When orthorhombic In3BP4 (Amm2) is calculated with DFT-r2SCAN, the direction-averaged hole mass mh (harmonic mean) is 0.134 m_0. When monoclinic CaSrBa2Te4 (P2/m) is calculated with TASK, the direction-averaged hole mass mh (harmonic mean) is 0.464 m_0. When rhombohedral Al4PAs2Sb (R3m) is calculated with DFT-r2SCAN, the direction-averaged hole mass mh (harmonic mean) is 0.284 m_0. When monoclinic ZnN2F2 (C2/m) is calculated with HSE06+D3(BJ) (remark: doubtful), the direction-averaged hole mass mh (harmonic mean) is 4.042 m_0. We ran DFT-r2SCAN on RbCsMgCl4 (I4mm) (remark: doubtful) and found that its direction-averaged hole mass mh (harmonic mean) is 2.865 m_0. When monoclinic LaAcK2Te4 (P2/m) is calculated with DFT-r2SCAN, the direction-averaged hole mass mh (harmonic mean) is 0.519 m_0. When cubic AlPdTiLi (F-43m) is calculated with DFT-r2SCAN, the direction-averaged hole mass mh (harmonic mean) is 1.052 m_0. When rhombohedral SnPbK2Cl6 (R3) is calculated with DFT (LDA), the direction-averaged hole mass mh (harmonic mean) is 0.563 m_0.